{"compound": "Y2AuSi2", "system": "slab model of the (100) surface, around 10 Å in thickness, indices relative to the ordered structure's axes, outermost Y exchanged for La", "method": "DFT-LDA", "E_vac − EF [eV]": 2.78}
{"compound": "IrNiCu2", "space_group": "P4mm", "system": "(110) surface plane, 3.7 Å thick layer", "method": "r2SCAN+rVV10", "density of electronic states g(E) within roughly 0.2 eV on either side of the Fermi level [states/eV per atom]": 0.754, "spin polarisation near the Fermi level [%]": -34.21, "highest spin magnetic moment among all atomic sites [μ_B]": 0.992}
{"compound": "Cs4SSe", "space_group": "R-3m", "method": "r2SCAN meta-GGA", "compression modulus [GPa]": 14}
{"compound": "Sc5SiSe4", "space_group": "I4/m", "system": "(100) surface, 17.1 Å film", "method": "r2SCAN meta-GGA", "density of electronic states g(E) within roughly 0.2 eV on either side of the Fermi level [states/eV per atom]": 0.457}